PBEsol run on trigonal copper(I) gallium oxide (CuGaO₂) (P3m1) finished: formation enthalpy = -1.06 eV atom⁻¹